First-principles data

- 3-layer stack of InSe in AbbA BccB AbbA stacking, sites lettered from the bottom, anions in capitals, doped by two symmetric gates, carriers at 300 K, atoms held fixed: DFT-LDA (remark: not checked against measurements) share of the doped holes in layer 1 from the bottom at p$_{2D}$ = 3×10¹³ cm⁻² 0.28, share of the doped holes in layer 2 from the bottom at p$_{2D}$ = 3×10¹³ cm⁻² 0.44, share of the doped holes in layer 3 from the bottom at p$_{2D}$ = 3×10¹³ cm⁻² 0.28, share of the doped holes in layer 1 from the bottom at p$_{2D}$ = 1×10¹³ cm⁻² 0.27, share of the doped holes in layer 2 from the bottom at p$_{2D}$ = 1×10¹³ cm⁻² 0.47, share of the doped holes in layer 3 from the bottom at p$_{2D}$ = 1×10¹³ cm⁻² 0.27
- single Al adatom at a step running parallel to the close-packed rows of Al(100): GGA-PBEsol (remark: the same calculation in r2SCAN+rVV10 missed its lab check on barriers) diffusion barrier for hops on the terrace above the step 0.576 eV, E$_{a}$ for hopping along the step foot 0.275 eV, E$_{a}$ for step descent by hopping (initial state at the upper step edge) 0.781 eV, ESB for a descending hop (descent transition state relative to terrace transition state) 0.216 eV, interlayer diffusion barrier by the exchange (push-out) mechanism, from the upper step edge 0.325 eV, Ehrlich–Schwoebel barrier for exchange (step-descent saddle energy minus terrace saddle energy) -0.240 eV